formula & symmetry & system & functional & remark & result \\
\hline
SrPb2I2Br4 & Pm & - & rVV10 & doubtful & hole effective mass (harmonic mean over directions) 0.924 mₑ \\
BaSr2CaZr2Ti2O12 & R3m & - & GGA-PBEsol & - & hole effective mass (harmonic mean over directions) 1.349 mₑ \\
SiSTe & P2_1/c & - & LDA & - & hole effective mass (harmonic mean over directions) 1.555 mₑ \\
Rb3LuSc2Po6 & C2/m & - & r²SCAN & - & hole effective mass (harmonic mean over directions) 0.243 mₑ; Hill shear modulus 17.06 GPa; aggregate Young's modulus Y (VRH) 42.55 GPa; E_mix (ref. RbScPo2 and RbLuPo2, both R-3m) 1.652 meV/atom; ν (Hill average) 0.247; longitudinal sound speed in the polycrystalline material 2.790 km/s \\
MgCd2SSe2 & P3m1 & - & r²SCAN & - & hole effective mass (harmonic mean over directions) 0.577 mₑ \\
MgCd3STe3 & R3m & - & SCAN+rVV10 & - & hole effective mass (harmonic mean over directions) 0.239 mₑ \\
Hf2ZrS3Se3 & P31m & 2D form, number of layers: 2 & rev-vdW-DF2 & - & hole effective mass (harmonic mean over directions) 0.209 mₑ \\
niobium iridium gallium antimonide Nb2Ir2GaSb & I-42d & - & r²SCAN & - & hole effective mass (harmonic mean over directions) 0.418 mₑ \\
gallium chloride GaCl & C2/m & 2D form, 1-layer & rVV10 & - & hole effective mass (harmonic mean over directions) 0.054 mₑ \\
beryllium osmium silicide BeOsSi & I4mm & - & PBEsol+SOC & - & hole effective mass (harmonic mean over directions) 0.306 mₑ \\
indium aluminum gallium antimonide InAlGa3Sb5 & Cm & - & MGGAC & - & hole effective mass (harmonic mean over directions) 0.198 mₑ; median optical excitation energy 4.076 eV \\
KC2N5H4O6 & P1 & - & r2SCAN+D3(BJ) & doubtful & hole effective mass (harmonic mean over directions) 4.008 mₑ \\
zirconium tin sulfide ZrSnS4 & C2/c & - & r2SCAN+D3(BJ) & - & hole effective mass (harmonic mean over directions) 0.794 mₑ \\
C3Sn3Si2 & Cm & - & r²SCAN & - & hole effective mass (harmonic mean over directions) 0.290 mₑ \\
ordered In0.75Ga0.25Se & Cm & - & r2SCAN+D3(BJ) & - & hole effective mass (harmonic mean over directions) 0.246 mₑ \\
CuAgC8N6 & Cm & - & r2SCAN+D3(BJ) & doubtful: it relaxed to a cell whose proportions differ from the given one's by over 8% & hole effective mass (harmonic mean over directions) 2.162 mₑ; E_mix (ref. AgC4N3 and CuC4N3, both Ima2) -0.194 meV/atom \\
niobium vanadium oxide NbVO5 & P2_1/m & - & r2SCAN+D3(BJ) & - & hole effective mass (harmonic mean over directions) 2.131 mₑ \\
K2AsOF5 & I4mm & - & r²SCAN & doubtful & hole effective mass (harmonic mean over directions) 3.668 mₑ \\
InSiTe3 & C2/m & - & r2SCAN+D3(BJ)+SOC & - & hole effective mass (harmonic mean over directions) 0.311 mₑ \\
Li2Cu6ZrTiTe8 & F-43m & - & WC & - & hole effective mass (harmonic mean over directions) 0.419 mₑ; Γ-point frequency of the computational cell's topmost phonon branch 381.0 cm^-1 \\
cristobalite-type GeO2 & P4_12_12 & - & GGA-PBEsol & - & hole effective mass (harmonic mean over directions) 2.705 mₑ \\
YSiTe3 & P-31m & 2D form, number of layers: 2 & r2SCAN+D3(BJ) & - & hole effective mass (harmonic mean over directions) 0.266 mₑ \\
cobalt iodide CoI3 & R-3 & 2D form, number of layers: 2 & r²SCAN & - & hole effective mass (harmonic mean over directions) 0.676 mₑ \\
Mg3HfTi2N6 & C2/m & - & GGA-PBEsol & - & hole effective mass (harmonic mean over directions) 0.414 mₑ; Hill shear modulus 155.0 GPa; aggregate Young's modulus Y (VRH) 372.3 GPa; ν (Hill average) 0.201; longitudinal sound speed in the polycrystalline material 8.393 km/s; aggregate shear-wave velocity VS 5.134 km/s \\